{"compound": "alpha-aluminium oxide", "space_group": "R-3c, No. 167", "system": "N_O–Cu_i, charge +2, spin 1, about C1 symmetry, nucleus: Al with 5 O at 1.83 to 1.99 Å and 1 N at 2.03 Å, 3.65 Å from the atom with the most spin", "method": "DFT-HSE06", "quadrupole coupling eQVzz/h of ²⁷Al [MHz]": -3.78, "field-gradient asymmetry η": 0.57, "net spin on the atom (in its Voronoi cell) [electrons]": 0.012, "net s spin on the atom (in its PAW sphere) [electrons]": 0.001, "net p spin on the atom (in its PAW sphere) [electrons]": 0.004, "net d spin on the atom (in its PAW sphere) [electrons]": 0.003}
{"compound": "wurtzite AlN", "space_group": "P63mc", "system": "Ca on Al's site next to interstitial H, charge -1, spin 1/2, about Cs symmetry, nucleus: Al with 4 N at 1.82 to 1.91 Å, 3.91 Å from the atom with the most spin, mean of 2 alike", "method": "DFT-HSE06", "remark": "this charge is never the stable one", "quadrupole coupling eQVzz/h of ²⁷Al [MHz]": -4.21, "field-gradient asymmetry η": 0.86, "net spin on the atom (in its Voronoi cell) [electrons]": 0.015, "net s spin on the atom (in its PAW sphere) [electrons]": 0.004, "net p spin on the atom (in its PAW sphere) [electrons]": 0.008, "net d spin on the atom (in its PAW sphere) [electrons]": 0.003}